Simulation summary

[PBEsol (partly with r2SCAN force constants) + T-matrix and Boltzmann transport] zinc-blende GaAs [F-43m], K on Ga's site, charge -2, K relaxed off the site, no free-carrier scattering, 1e20 defects/cm³ (remark: the same calculation in r2SCAN missed its lab check on dopants that give free carriers; the defect's scattering is probably a little low; from a small supercell, whose images affect the defect strongly; rough, as an atom is too loosely held to be harmonic): mean phonon relaxation rate due to defect scattering at 0.5 THz = 0.46 ns⁻¹, mean phonon relaxation rate due to defect scattering at 1 THz = 240 ns⁻¹, mean phonon relaxation rate due to defect scattering at 1.5 THz = 90 ns⁻¹, mean phonon relaxation rate due to defect scattering at 2 THz = 91 ns⁻¹, mean phonon relaxation rate due to defect scattering at 3 THz = 75 ns⁻¹, mean phonon relaxation rate due to defect scattering at 4 THz = 50 ns⁻¹
[HSE06 (partly with r2SCAN force constants) + T-matrix and Boltzmann transport] monoclinic HfO2 [P21/c], Si on Hf's site, charge -2, no free-carrier scattering, 1e20 defects/cm³ (remark: the same calculation in r2SCAN missed its lab check on dopants that give free carriers; the defect's scattering is probably a little low; the host's anharmonic force constants fit less well than usual): mean phonon relaxation rate due to defect scattering at 1.5 THz = 4.9 ns⁻¹, mean phonon relaxation rate due to defect scattering at 2 THz = 16 ns⁻¹, mean phonon relaxation rate due to defect scattering at 3 THz = 55 ns⁻¹, mean phonon relaxation rate due to defect scattering at 4 THz = 80 ns⁻¹, mean phonon relaxation rate due to defect scattering at 6 THz = 94 ns⁻¹, mean phonon relaxation rate due to defect scattering at 8 THz = 120 ns⁻¹
[HSE06 (partly with r2SCAN force constants) + T-matrix and Boltzmann transport] carbon (C) [Fd-3m, No. 227], N at a substitutional site (NC), -1 charge state, 1 × 10²⁰ defects per cm³, excluding phonon scattering by free carriers (remark: the same calculation in r2SCAN missed its lab check on dopants that give free carriers; from a small supercell, whose images affect the defect strongly): mean phonon relaxation rate due to defect scattering at 4 THz = 0.21 ns⁻¹, mean phonon relaxation rate due to defect scattering at 6 THz = 1.2 ns⁻¹, mean phonon relaxation rate due to defect scattering at 8 THz = 4.8 ns⁻¹, mean phonon relaxation rate due to defect scattering at 12 THz = 50 ns⁻¹, mean phonon relaxation rate due to defect scattering at 16 THz = 130 ns⁻¹, mean phonon relaxation rate due to defect scattering at 24 THz = 68 ns⁻¹
[r2SCAN + T-matrix and Boltzmann transport] magnesia (MgO), Fe replacing Mg (FeMg), q = +1, S = 5/2, without phonon–carrier scattering, n_def = 1×10²⁰ cm⁻³ (remark: this method missed its lab check on dopants that give free carriers; the defect's scattering is probably a little low; leaves out scattering by the defect's spin or reorientation): mean phonon relaxation rate due to defect scattering at 2 THz = 0.16 ns⁻¹, mean phonon relaxation rate due to defect scattering at 3 THz = 0.94 ns⁻¹, mean phonon relaxation rate due to defect scattering at 4 THz = 4.8 ns⁻¹, mean phonon relaxation rate due to defect scattering at 6 THz = 130 ns⁻¹, mean phonon relaxation rate due to defect scattering at 8 THz = 53 ns⁻¹, mean phonon relaxation rate due to defect scattering at 12 THz = 86 ns⁻¹
[r2SCAN + T-matrix and Boltzmann transport] germanium (Ge), H at a substitutional site (HGe), q = -3, H relaxed off-site to a vacancy–interstitial-like geometry, no electron–phonon scattering, defect density 1e20 cm⁻³ (remark: this method missed its lab check on dopants that give free carriers; rough, as its electronic state depends on the k-points; rough, as an atom is too loosely held to be harmonic; sensitive to a small gap between the defect's levels): mean phonon relaxation rate due to defect scattering at 0.5 THz = 0.47 ns⁻¹, mean phonon relaxation rate due to defect scattering at 1 THz = 9.6 ns⁻¹, mean phonon relaxation rate due to defect scattering at 1.5 THz = 130 ns⁻¹, mean phonon relaxation rate due to defect scattering at 2 THz = 140 ns⁻¹, mean phonon relaxation rate due to defect scattering at 3 THz = 85 ns⁻¹, mean phonon relaxation rate due to defect scattering at 4 THz = 130 ns⁻¹
[r2SCAN + T-matrix and Boltzmann transport] 4H-SiC [P63mc], interstitial Na, 4H polytype, charge +1, no free-carrier scattering, 1e20 defects/cm³ (remark: this method missed its lab check on dopants that give free carriers; the defect's scattering is probably a little low): mean phonon relaxation rate due to defect scattering at 2 THz = 0.097 ns⁻¹, mean phonon relaxation rate due to defect scattering at 3 THz = 0.51 ns⁻¹, mean phonon relaxation rate due to defect scattering at 4 THz = 1.7 ns⁻¹, mean phonon relaxation rate due to defect scattering at 6 THz = 9.8 ns⁻¹, mean phonon relaxation rate due to defect scattering at 8 THz = 52 ns⁻¹, mean phonon relaxation rate due to defect scattering at 12 THz = 140 ns⁻¹
[r2SCAN + T-matrix and Boltzmann transport] aluminum nitride (AlN), Li interstitial (Li(i)), +1 charge state, 1 × 10²⁰ defects per cm³, excluding phonon scattering by free carriers (remark: this method missed its lab check on dopants that give free carriers; the defect's scattering is probably a little low): mean phonon relaxation rate due to defect scattering at 2 THz = 0.10 ns⁻¹, mean phonon relaxation rate due to defect scattering at 3 THz = 0.54 ns⁻¹, mean phonon relaxation rate due to defect scattering at 4 THz = 1.8 ns⁻¹, mean phonon relaxation rate due to defect scattering at 6 THz = 13 ns⁻¹, mean phonon relaxation rate due to defect scattering at 8 THz = 74 ns⁻¹, mean phonon relaxation rate due to defect scattering at 12 THz = 87 ns⁻¹
[HSE06 (partly with r2SCAN force constants) + T-matrix and Boltzmann transport] beta-Si3N4 [P63/m], S on N's site, 2c (on the threefold axis) N site, charge +1, no free-carrier scattering, 1e20 defects/cm³ (remark: the same calculation in r2SCAN missed its lab check on dopants that give free carriers; the defect's scattering is probably a little low; this method makes the pure crystal's conductivity far too high): mean phonon relaxation rate due to defect scattering at 2 THz = 0.23 ns⁻¹, mean phonon relaxation rate due to defect scattering at 3 THz = 3.1 ns⁻¹, mean phonon relaxation rate due to defect scattering at 4 THz = 7.9 ns⁻¹, mean phonon relaxation rate due to defect scattering at 6 THz = 180 ns⁻¹, mean phonon relaxation rate due to defect scattering at 8 THz = 98 ns⁻¹, mean phonon relaxation rate due to defect scattering at 12 THz = 76 ns⁻¹